{"compound": "delafossite PtCoO2", "system": "external pressure of 15 GPa", "method": "vdW-DF3-opt2", "average volume per atom [Å³/atom]": 9.8}
{"compound": "SrAgGa3", "space_group": "I4mm", "method": "r2SCAN", "phonon-limited basal-plane resistivity at 300 K [μΩ cm]": 14.35, "c-axis ρe-ph at 300 K [μΩ cm]": 21.20, "λep": 0.505, "electronic MFP λe (T = 300 K) [nm]": 8.409}
{"compound": "PdPtNi2GeSi", "space_group": "P4mm", "method": "MACE-MPA-0 (machine-learned potential)", "C44 [GPa]": 30.19, "Voigt-Reuss-Hill Poisson ratio ν_VRH": 0.399, "polycrystalline longitudinal sound velocity [km/s]": 4.482, "S-wave velocity of the polycrystalline material [km/s]": 1.837, "θD from elastic constants [K]": 260.6}
{"compound": "3C-germanium carbide", "method": "B3LYP", "theoretical energy gap [eV]": 3.06}
{"compound": "HgBi2F8", "space_group": "C2/m", "method": "PBEsol", "static dielectric constant κ": 25.2}
{"compound": "tantalum(III) nitride (TaN)", "space_group": "Pm-3m", "method": "PBEsol", "D(E) averaged from about 0.2 eV below to about 0.2 eV above EF [states/eV per atom]": 0.733, "GH [GPa]": 76.17, "E_Hill [GPa]": 210.5, "C11 [GPa]": 469.4, "C12 [GPa]": 211.2, "C44 [GPa]": 52.73, "observed": "TaN (hcp): Young's modulus 575.6 GPa"}
{"compound": "SnPb3SeTe3", "space_group": "R3m", "method": "HSE06", "theoretical minimum direct band gap [eV]": 0.817}
{"compound": "Au2ZnGeSe4", "space_group": "I-42m", "method": "HSE06", "D(E) averaged from about 0.2 eV below to about 0.2 eV above EF [states/eV per atom]": 0.016}